DFT results

Crystal; Symmetry; lab value; Theory; Theoretical electronic band gap [eV]
Sr4Al6O12Te; I-43m, #217; -; r²SCAN; 3.28
ordered In0.875Ga0.125P; F-43m, #216; -; HSE; 1.41
Cu2AlBSe4; I-4; -; r²SCAN; 1.83
Y2Zn5Si; Cmcm, #63; -; r²SCAN; 0.00
RaZnO2; P3121; -; TASK; 3.51
Y2Hf2O5Se2; I4/mmm, #139; -; r²SCAN+rVV10; 2.58
wülfingite (Zn(OH)2); -; -; DD-RSH-CAM with spin-orbit coupling; 7.88
double perovskite Ca2AlTaO6; -; -; evGW0; 7.00
alpha-CsSO2F; -; -; an optimally tuned hybrid with spin-orbit coupling; 8.90
ZnO; F-43m, #216; band gap = 3.27 eV (zinc blende); HSE; 2.41
Ca6TiO8; Fm-3m; -; GW (G₀W₀@r²SCAN); 6.07
Ga2GeO5; Pnnm, #58; -; DD-r²SCANH with spin-orbit coupling; 6.17
Hf2TiN3; P-3m1, #164; -; r²SCAN; 0.00
BaTa2Nb2O6; P4/mmm, #123; -; r²SCAN; 0.00
AlOF; Pmmn, #59; -; GW (G₀W₀@r²SCAN); 9.71
Ca2Ga2Se2S3; P-3m1; -; r²SCAN; 1.29
InPO4; P6222, #180; InPO4 (orthorhombic, Cmcm): band gap = 4.5 eV; G0W0 with spin-orbit coupling; 6.72
Ti3V2Ge3; P63/mcm; -; GGA-PBEsol; 0.00